First-principles data

compound & symmetry & case & method & remark & result \\
\hline
In₄NP₃ & P3m1 & (112̄0) slab, 10.0 Å film & r2SCAN & - & avg. NN distance rNN 2.372 Å; geometric slab thickness excluding atomic radii 8.841 Å; minimum nearest-neighbour distance 2.049 Å \\
Sr₃GeO₅ & I4/mcm & - & r²SCAN+D3(BJ)-ATM & - & computed maximum gap around the Fermi energy 3.464 eV; computed HOMO-LUMO gap 3.464 eV \\
rock-salt PbTe & Fm-3m & Mn substituting for Pb, 1 in 16 & optB88-vdW+U & - & net magnetic moment of the simulation cell (spin only) 5.004 μ_B; maximum local spin moment 4.567 μ_B \\
Fe2O3 & R-3c & F substituting for O, 4.17% F & PBEsol & - & density of states within about 0.4 eV of the Fermi energy 0.747 states/eV per atom; spin polarization around the Fermi energy -71.65 %; maximum local spin moment 0.919 μ_B \\
TiMnCoSn & F4̄3m & - & LDA & - & computed HOMO-LUMO gap 0.032 eV \\
ZrTa₂MoS₈ & Pmm2 & neutral missing Ta atom (VTa) (site 2 of 2), 24-atom cell & PBEsol & doubtful: the cell, or its vacuum, may be too small for this result & density of states within about 0.4 eV of the Fermi energy 0.497 states/eV per atom; net magnetic moment of the simulation cell (spin only) 0.000 μ_B; maximum local spin moment 0.000 μ_B \\
Ni₂MnGa & I4/mmm & (100) slab, 3.7 Å film & LDA & - & density of states within about 0.2 eV of the Fermi energy 0.626 states/eV per atom; spin polarization around the Fermi energy -10.59 %; maximum local spin moment 3.725 μ_B \\
VW₂ & I4/mmm & (001) slab, 4.6 Å film & HSE06 & doubtful: it includes the strain energy of another functional's geometry & surface energy γ 4.39 J/m2 \\
Pd₆Zn₂B & - & slab cut parallel to the (111) plane, about 9 Å thick (on the ordered crystal's own axes), with Ni for the outermost Pd & PBEsol & doubtful & density of states within about 0.2 eV of the Fermi energy 0.818 states/eV per atom \\
TaTi2SnS8 & C2/m & neutral S vacancy (site 3 of 4), 24-atom cell & r²SCAN+D3(BJ) & - & average outward breathing displacement of the defect's nearest neighbours -0.135 Å; maximum displacement of a host atom from its unrelaxed position 1.279 Å \\
VGaO₃ & Cmcm & (010) slab, 12.1 Å film & LDA+U & not the ground state & ionization potential (IP) 5.22 eV \\
MnCr₂S₄ & P1̄ & neutral missing S atom (VS) (4-fold site), 28-atom cell, from the pure elements & MACE-MPA-0 (machine-learned potential) & doubtful & formation energy 2.45 eV \\
Ba₃Cu₂O₅ & - & slab cut parallel to the (010) plane, about 8 Å thick (on the ordered crystal's own axes), with Sr for the outermost Ba & HSE06 & - & EA 2.91 eV \\
Ca₃Ni₇Ge₂ & R3̄m & - & PBEsol & - & formation enthalpy -0.35 eV/atom \\
Bi₂STeI₂ & Pm & ultrathin sheet, 3 layers & HISS+SOC & - & computed band gap 0.22 eV \\
NaBaAgSnS₄ & I4̄ & neutral missing S atom (VS), 32-atom cell, from the pure elements & r2SCAN & - & formation energy 1.81 eV \\
Cu₂HfS₂Se & C2/m & - & r2SCAN & - & computed band gap 0.92 eV \\
WMo₂VS₈ & P3m1 & - & r²SCAN+D3(BJ)-ATM & - & density of states within about 0.4 eV of the Fermi energy 0.103 states/eV per atom; spin polarization around the Fermi energy -48.74 %; maximum local spin moment 0.956 μ_B \\
VSnS4 & Imma & (110) surface, 9.8 Å film & PBEsol & - & work function φ 5.61 eV \\
InPbClI₂ & - & Te-for-I substitution (TeI) in a sheet, 25% Te & TASK & doubtful & EA 4.27 eV \\
NiPtSn & P2₁/m & - & r2SCAN & - & mean atomic volume 16.2 Å^3/atom \\
CaCuIn & P6̄2m & - & PET-OMat-S (machine-learned potential) & - & shear modulus (VRH average) 23.76 GPa; aggregate Young's modulus Y (VRH) 61.37 GPa; elastic stiffness constant C11 81.12 GPa; elastic stiffness constant C12 27.10 GPa; elastic stiffness constant C13 41.86 GPa; elastic stiffness constant C33 58.41 GPa \\
CuZnAs & F4̄3m & Cd-for-Zn substitution (CdZn), 1 in 8 & r²SCAN+SOC & - & density of states within about 0.4 eV of the Fermi energy 0.222 states/eV per atom \\
Y₃PtAu₂In₃ & P31m & - & r2SCAN & - & density of states within about 0.4 eV of the Fermi energy 0.479 states/eV per atom \\